First-principles data

the reaction O3* → O2* + O* on Ir(111) precovered with 1.9 hfac per nm², 1.61 nm² cell, hfac: hexafluoroacetylacetonate by r2SCAN+rVV10//rev-vdW-DF2 (remark: the same calculation in rev-vdW-DF2 missed its lab check on clean surfaces' barriers; the layer rearranges into a higher form than its reference, and a lower one may exist; an adsorbed state may be short-lived; it may split as it lands; no saddle, as the path falls straight to the products) => energy of the highest point on the proposed path relative to the adsorbed reactant 0.09 eV
indium- and antimony-doped TiO2 anatase (1 In and 1 Sb in place of titanium in 16 formula units), most stable of the configurations tested, unstressed, P1 space group, axes in the ideal anatase setting with a ≤ b by GGA-PBEsol (remark: not checked against measurements; functionals disagree on whether it's polar; includes local shifts around the defects) => mean Ti polar displacement ⟨u_a⟩ 0.007 Å, average Ti polar off-centering along b 0.004 Å, average polar displacement of Ti along c 0.003 Å
vacuum-separated Hf0.5Zr0.5O2 (001) slab containing 6 cation planes and constructed from the tetragonal structure (space group P42/nmc), Miller indices referred to a 3.6 × 3.6 × 5.2 Å cell, alternating Hf and Zr planes, 1 O adsorbed as peroxide per 26 Å² cell on each surface by HSE06 on r2SCAN+rVV10 geometries (remark: not checked against measurements; the bare film is only metastable; it may have no barrier to the lower form; only metastable) => ΔE_rxn for bare film + O2 → surface peroxide, per O added (negative if exothermic) 0.238 eV, IP − IP_bare (each from the bulk valence band edge and averaged over both faces) 0.01 eV
the aqueous cleavage of the Sn-O bond of Sn(OH)-OSnOH (a cluster model of SnO) by acid hydrolysis with H3O⁺, 3 further explicit waters, etchant at 1 mol/L, hydrolysis by PBE0-D3(BJ)/SMD//B3LYP-D4 (remark: this method missed its lab check; includes the metal's uptake of water; the metal may hold too few waters; forms with a further bridge, which can be much lower, were left out) => free energy of the pre-reaction complex with respect to the isolated reactants at 25 °C -107.7 kJ/mol, relative free energy of the product complex (PC) at 25 °C, with the sum of the isolated reactants set to zero -94.4 kJ/mol
Pt in Fm-3m, substrate-free layer, 0.68 nm thick, parallel to the (111) plane, slab of 3 atomic layers, ordered N adlayer (7.5 atoms/nm²) on the top surface by PBEsol + non-self-consistent spin-orbit coupling => N(E_F) per atom of the conductor 1.27 states/(eV atom)
reaction Si2H6* → 2 SiH3* on Co/Si-terminated CoSi(100) precovered with 3.2 Me-amd per nm², 1.56 nm² cell, Me-amd: N,N'-dimethylacetamidinate by r2SCAN+rVV10//rev-vdW-DF2 (remark: the same calculation in rev-vdW-DF2 missed its lab check on clean surfaces' barriers; the layer has a lower arrangement that the search missed; the saddle has no imaginary mode on a rigid slab; the slab's lower magnetic state isn't used) => reverse E_a relative to isolated adsorbed products 1.03 eV, E_TS relative to the gas-phase reactant -0.98 eV
gaseous 1-C4F8, name: octafluoro-1-butene by binary-encounter-Bethe (BEB) theory on G0W0 levels//ωB97X-D3(BJ) (remark: not checked against measurements) => ionization rate constant K_iz for Maxwellian electrons at T_e = 2 eV 5.8e-17 m³/s, ionization rate constant K_iz for Maxwellian electrons at T_e = 3 eV 7.1e-16 m³/s, ionization rate constant K_iz for Maxwellian electrons at T_e = 5 eV 7.3e-15 m³/s, ionization rate constant K_iz for Maxwellian electrons at T_e = 10 eV 5.8e-14 m³/s
bare rutile GeO2(110), ordered monolayer of the amine C12H27N (R-NH2 → RNH2*, R = dodecyl), areal density 3.74 nm⁻², 2-molecule supercell by BEEF-vdW on rev-vdW-DF2 geometries (remark: not checked against measurements; sensitive to the slab's thickness) => reaction energy per molecule relative to the uncoated surface and gas-phase molecules (negative = favorable) -1.89 eV
gaseous SbMe2(NHMe), name: dimethyl(methylamido)antimony by binary-encounter-Bethe (BEB) theory on G0W0 levels//ωB97X-D3(BJ) (remark: not checked against measurements) => total electron impact ionisation cross-section at 10 eV 0.485 Å², total electron impact ionisation cross-section at 12 eV 1.42 Å², total electron impact ionisation cross-section at 15 eV 3.32 Å², total electron impact ionisation cross-section at 20 eV 7.37 Å², total electron impact ionisation cross-section at 30 eV 12.8 Å², total electron impact ionisation cross-section at 50 eV 16.8 Å²
Al2Pt in Fm-3m, Hf impurity, chemical potentials bounded by the elemental phases or spontaneous vacancy formation, competing compounds not considered by optB86b-vdW on r2SCAN geometries (remark: the same calculation in r2SCAN missed its lab check) => equilibrium activation energy Q for diffusion via Al vacancies in the Pt-rich limit, measured from its lowest-energy site 1.81 eV, Al-rich equilibrium activation enthalpy of diffusion via V_Al, with its most stable site as the zero of energy 3.14 eV
Q³ α-cristobalite SiO2(101) surface (4.9 SiOH nm⁻²), band of the Si-O stretch of O bonded to Ru and Si (mixed with the Si-O stretch of OH bonded to Si; one mode per cell) at the reacting site after the step O-Ru(C5H5)* + HCOOH → O-Ru(O2CH)* + CpH (earlier: RuCp2 binds at O-H and loses Cp as CpH), in-plane cell area of 1.6 nm² by GGA-PBEsol (remark: the product may have lower forms) => mean bond length ⟨r⟩ of the stretching bonds 1.632 Å
wet-etch step in which aqueous H2O2 breaks the Sc-O bond of the Sc2O3 cluster model Sc(OH)F(H2O)-OSc(OH)2(H2O) while keeping its own O-O bond, explicit solvation by 3 further H2O, 1 mol dm⁻³ etchant, mechanism in which the metal first coordinates the new ligand by ωB97M-V/SMD//B3LYP-D4 (remark: this method missed its lab check; includes the metal's uptake of water; the metal may hold too few waters; forms with a further bridge, which can be much lower, were left out) => electronic energy of the post-reactive complex measured from the reactants at infinite separation -133.5 kJ/mol
TiSi in Pnma, vacancy-assisted Co migration, replacing titanium, paired with a titanium vacancy, axes b < c < a, rich limits from the pure elements or spontaneous vacancy formation, competing compounds not considered by RPBE on r2SCAN geometries (remark: the same calculation in r2SCAN missed its lab check; diffusion in real samples may be far faster) => activation energy for diffusion including vacancy formation in the titanium-rich limit 5.72 eV, activation energy for diffusion including vacancy formation in the silicon-rich limit 4.24 eV
CaF2 in Fm-3m, La on Ca's site, net spin 1 μB at charge 0 and 0 μB at charge -1, in a metastable form at charge -1 by HSE => trap level E_t − E_v (0/-) 9.43 eV, trap depth E_c − E_t (0/-) 0.02 eV
a regular Si-Si bond near the interface of SiO2 on Si0.75Ge0.25(001) strained to Si, 1.5 Å into the Si0.75Ge0.25 from interface 1, total charge 0, reaction: Si-Si + H2O → Si-OH + H-Si by HISS + transition-state theory with a kT/h prefactor (remark: one path at one site in one model; a route with other bond changes is lower; more than one step, with one saddle converged; HSE06 and r2SCAN have different tops; not checked against measurements) => lg(k_f/s⁻¹), ZPE-corrected, at 125 °C -24.2, lg(k_f/s⁻¹), ZPE-corrected, at 400 °C -8.8, common logarithm of the zero-point-corrected back-reaction rate in s⁻¹ at 125 °C -25.2, common logarithm of the zero-point-corrected back-reaction rate in s⁻¹ at 400 °C -9.4
cubic zinc-blende ZnO with 8.33% of the cations substituted by Li and 8.33% by B, fully relaxed, single Zn40Li4B4O48 SQS by GGA-PBEsol (remark: not checked against measurements) => unit-cell dimension a 4.460 Å